Compound, Space group, System, Functional, Result
alpha-NdB3O6, -, Co dopant on a Nd site, r²SCAN with HSE06 band edges, "zero-phonon line (ZPL) for hole capture at q = -2 5.44 eV; relaxation energy E_rel (hole capture, initial charge -2) 0.89 eV; avg. phonon energy (h⁺ capture at q = -2) 96 meV; classical activation energy for non-radiative capture of a hole by the defect with charge -2 5.78 eV; peak photon energy emitted if hole capture by the -2 charge state is radiative 4.54 eV; luminescence band width at room temperature for capture of a hole by the defect with charge -2 0.71 eV"
zircon-type HfSiO4, -, Al dopant on a Si site complexed with a F dopant on an O site, PBE0, binding energy Eb (positive if bound) for (Al(Si)–F(O)) (q = +1) from Al(Si) (q = 0) + F(O) (q = +1) 0.68 eV; binding energy Eb (positive if bound) for (Al(Si)–F(O)) (q = 0) from Al(Si) (q = -1) + F(O) (q = +1) 1.13 eV
GaN, -, As dopant on a N site complexed with a Ge dopant on a Ga site, DFT (r2SCAN), binding energy Eb (positive if bound) for (As(N)–Ge(Ga)) (q = +1) from As(N) (q = 0) + Ge(Ga) (q = +1) 0.15 eV
Sr5CaAl2O8F2, Fmm2, "S dopant on a F site, under the most favorable growth conditions for the defect", r²SCAN with HSE06 band edges, defect formation energy at mid-gap 2.12 eV